DFT results

tetragonal barium orthotitanate (I4/mmm, #139) by GGA-PBEsol => min. optical phonon freq. at Γ (imag. as negative) -87.96 cm^-1, ε∞ (isotropic average) 5.274
hexagonal Sn3P4 (P6_3/m, #176) by PET-OMat-S (machine-learned potential) => min. optical phonon freq. at Γ (imag. as negative) -112.8 cm^-1
trigonal Cd2Sn2S3Te (P3m1, #156) by PET-OMat-S (machine-learned potential) => min. optical phonon freq. at Γ (imag. as negative) 29.91 cm^-1
copper(I) iodide, freestanding sheet by DFT-LDA => min. optical phonon freq. at Γ (imag. as negative) 36.62 cm^-1
orthorhombic Nb2S5 (Pmmn, #59) by GGA-PBEsol => min. optical phonon freq. at Γ (imag. as negative) -46.65 cm^-1
cubic Cs4TiSe4 (P-43m, #215) by DFT-LDA => min. optical phonon freq. at Γ (imag. as negative) 25.04 cm^-1
orthorhombic NaLiB2F8 (Amm2, #38) by PET-MAD-S 1.6 (machine-learned potential) => min. optical phonon freq. at Γ (imag. as negative) -28.94 cm^-1
Pb2NCl (P-4m2) by GGA-PBEsol => min. optical phonon freq. at Γ (imag. as negative) -67.31 cm^-1
tetragonal LaRh2InPb (I4mm, #107) by MACE-MPA-0 (machine-learned potential) => min. optical phonon freq. at Γ (imag. as negative) 32.38 cm^-1
trigonal VSi5C6 (P3m1, #156) by PET-OMat-S (machine-learned potential) => min. optical phonon freq. at Γ (imag. as negative) 100.9 cm^-1
cubic Mg4ZrN4 (P-43m, #215) by GGA-PBE => min. optical phonon freq. at Γ (imag. as negative) 205.1 cm^-1, ε∞ (isotropic average) 5.841, orientationally averaged refractive index in the long-wavelength limit 2.417, double refraction (ne − no) 0.000
PbZnSSe (Pmm2) by PET-OMat-S (machine-learned potential) => min. optical phonon freq. at Γ (imag. as negative) -99.33 cm^-1